Calculated properties

## diffusion of the pair of substitutional Mg and a vacancy on Si sites along the Σ11 (113)[1-10] symmetric tilt grain boundary in fluorite NiSi2
r²SCAN results
remark: not checked against measurements
energy change on moving the defect from bulk NiSi₂ to the boundary (negative if energetically favourable): -1.13 eV